Compound  Space group  Case  Functional  Remark  Result
4H-SiC  -  Zn_Si, site 2b, first coordination shell 4 × C, average site–C distance 1.89 Å  r2SCAN with HSE06 band edges  -  zero phonon line (electron capture at charge -1) 1.67 eV; relaxation energy (electron capture at charge -1) 0.24 eV; mean phonon energy (electron capture at charge -1) 85 meV; lower bound on the Huang Rhys factor (electron capture at charge -1) 2.8; classical barrier to nonradiative capture (electron capture at charge -1) 2.18 eV; emission width at 300 K (electron capture at charge -1) 0.35 eV
monoclinic Al7 Ga1 N8  Cm, monoclinic  Cd_Ga, chemically ordered alloy  DD-RSH-CAM  a lower state may be missing; this method missed its lab check on levels  zero phonon line (electron capture at charge 0) 4.45 eV; relaxation energy (electron capture at charge 0) 0.66 eV; mean phonon energy (electron capture at charge 0) 75 meV; lower bound on the Huang Rhys factor (electron capture at charge 0) 8.9; classical barrier to nonradiative capture (electron capture at charge 0) 5.43 eV; emission peak if radiative (electron capture at charge 0) 3.79 eV
α-AlF3  -  Ni_i  r2SCAN with HSE06 band edges  a lower state may be missing; an unsure finite-size correction  zero phonon line (electron capture at charge +2) 5.52 eV; relaxation energy (electron capture at charge +2) 2.07 eV; mean phonon energy (electron capture at charge +2) 61 meV; lower bound on the Huang Rhys factor (electron capture at charge +2) 33.9; classical barrier to nonradiative capture (electron capture at charge +2) 1.44 eV; emission width at 300 K (electron capture at charge +2) 0.92 eV
Dy2O3  Ia-3  interstitial Cl  HSE06  a lower state may be missing; the guest may have taken a host atom's site; a charge may not be stable; this method missed its lab check on levels  zero phonon line (electron capture at charge 0) 3.96 eV; relaxation energy (electron capture at charge 0) 1.53 eV; emission peak if radiative (electron capture at charge 0) 2.43 eV; emission width at 300 K (electron capture at charge 0) 0.74 eV